Computed values

crystal, system, functional, zero-point vibrational energy (ZPVE) correction to the adsorption energy prior to reaction [eV]
bare β-Si3N4(0001), "reaction AlMe3 → AlMe2* + Me* (dissociative adsorption), lateral cell size 1.50 nm²", r2SCAN+rVV10, 0.09